First-principles data

Calculations on the 8-formula-unit SrTiO3 perovskite supercell with 4 Ca substituted for Sr (pseudomorphic (111) film on SrRuO3, one SQS supercell, P1 symmetry) with r2SCAN+rVV10 (remark: not checked against measurements) yield a largest deviation of O from its ideal lattice site of 0.40 angstrom.

With r2SCAN+rVV10, we obtain for a perovskite CaTiO3/CaHfO3 (111) superlattice (cation planes per layer: 2/2, stress: zero, SG Pc) (remark: not checked against measurements) a largest deviation of O from its ideal lattice site of 0.66 angstrom.

With r2SCAN+rVV10, we obtain for (Pb, Ta) co-doped anatase TiO2 (1 Pb_Ti + 2 Ta_Ti in 16 f.u.) (most stable arrangement identified, P1 cell fully relaxed at 0 GPa) (remark: not checked against measurements) a largest deviation of O from its ideal lattice site of 0.79 angstrom.

Calculations on perovskite CaTiO3 with 2 Gd substituting for Ca and 1 Ca vacancy per 8 formula units (most stable configuration found, stress-free, Pm symmetry) with r2SCAN+rVV10 (remark: not checked against measurements) yield a largest deviation of O from its ideal lattice site of 0.51 angstrom.

Calculations on rutile TiO2 with 1 Ti replaced by Y and 1 by Sb in a supercell of 16 formula units (lowest-energy configuration found, relaxed to zero stress, space group Cm) with r2SCAN+rVV10 (remark: not checked against measurements; the rutile cell can't hold a distortion that may lower it) yield a largest deviation of O from its ideal lattice site of 0.32 angstrom.

Calculations on rutile TiO2 with 1 Zn for Ti and 1 W for Ti in 16 formula units (lowest arrangement found, stress-free, space group Fmm2) with r2SCAN+rVV10 (remark: not checked against measurements) yield a largest deviation of O from its ideal lattice site of 0.16 angstrom.